DFT results

| Formula | Space group | System | Theory | Remark | Result |
|---|---|---|---|---|---|
| Ba3 C1 | No. 193 | - | GGA-PBEsol | - | atomic volume 44.1 Å³/atom |
| Cd1 Ge1 O4 Zn1 | No. 74 | (010) plane strained biaxially by +1% | revPBE+D3(BJ) | - | computed lowest direct bandgap 1.092 eV |
| Mn1 Ni1 | No. 166 | - | vdW-DF2 | doubtful: it relaxed to a cell whose proportions differ from the given one's by over 8% | enthalpy of formation 0.01 eV/atom |
| TiNbN2 | P4/mmm | - | SevenNet-0 (machine-learned potential) | - | enthalpy of formation -1.36 eV/atom |